{"compound": "glassy InGaZnO₄", "system": "In atom (bonded to 6 O; to 5 O without the defect; 3.77 Å from the defect) at an O vacancy holding one H (charge -1; as H on metal; the missing O was bonded to 2 In, 1 Ga and 1 Zn; nearest metals In at 1.6 Å, In at 2.0 Å, Zn at 2.2 Å, Ga at 3.3 Å and Ga at 3.4 Å)", "method": "DFT-r2SCAN", "remark": "not checked against measurements; a learned potential made the glass; metals trap two of the electrons, and in HSE06 such forms are almost never as stable as charge +1; without the cell's charged background, about 0.2 eV higher per unit of positive charge; with the core hole its sign may differ", "In 1s binding energy shift in the initial-state approximation, relative to the In mean in the pristine film [eV]": 0.05, "In 1s BE shift (initial state only, same atom, defective minus pristine) [eV]": 0.09}